Computed values

Ti4SnBiN2 (P-6m2) by BLYP => DOS within ~0.4 eV of EF 0.617 states/eV per atom
ordered In0.6Ga0.4P0.6Sb0.4 (Cm), (010) surface, 8.4-Å-thick slab by PBEsol => ionization potential (IP) 5.0 eV
Rh3Ga (Pm-3m), (111) surface, 10.9-Å-thick slab by PBEsol => work function Φ 5.0 eV
KIBr2 (R-3m), neutral vacancy on the potassium sublattice (V_K), 28-atom cell, chemical potentials of the pure elements by PBEsol => E_form 4.1 eV
HfPo (Fm-3m), (001) surface, 5.9-Å-thick slab by HSE06 => work function Φ 3.4 eV
SrV2O6 (C2/c), (001) surface, 5.6-Å-thick slab by PBEsol => electron affinity 5.3 eV
Pb4TeSO10 (Cm) by evGW0@r2SCAN => computed band-gap energy 4.2 eV
Au4Cu (I4/mmm), neutral gold on the copper site (Au_Cu), supercell of 25 atoms, under gold-rich conditions by vdW-DF3-opt1 (remark: doubtful: it includes the strain energy of another functional's geometry) => E_form 0.1 eV
ordered W0.5Mo0.5Se1.5Te0.5 (P-6m2), arsenic on the selenium site (As_Se) (site 2 of 3), substitution level 1/18 by r2SCAN (remark: doubtful) => total spin magnetic moment of the cell 0.198 μ_B, highest spin magnetic moment among all atomic sites 0.035 μ_B
Sr2AlGeBi (P2_1/m) by PBEsol => cell volume per atom 31 Å³ per atom
Nb4GaGe (P4/mcc), (101) surface, 10.0 Å film by PBEsol => work function Φ 4.0 eV
B11 TiAu (P4/nmm) by HSE06 => DOS within ~0.4 eV of EF 0.390 states/eV per atom
TiGe (Cmcm), (001) surface, 12.8-Å-thick slab by vdW-DF2 => DOS within ~0.2 eV of EF 0.564 states/eV per atom
Cu2SiSSe2 (Cmc21), (100) surface, 11.4 Å film by LDA (remark: doubtful: it includes the strain energy of another functional's geometry) => E_surf 0.3 J/m²
NbMo2Pt (P42/mmc), Fe substituting for Mo, 1 in 16 by PBEsol => lattice parameter a 4.992 angstrom, unit-cell parameter c 5.019 angstrom, average distance from the dopant site to its 14 nearest neighbors 2.881 angstrom, relative change in mean atomic volume -0.752 %
ordered PtS0.25Se1.75 (P3m1), iodine on the selenium site (I_Se) (site 1 of 7), substitution level 1/21 by SOGGA => DOS within ~0.4 eV of EF 0.298 states/eV per atom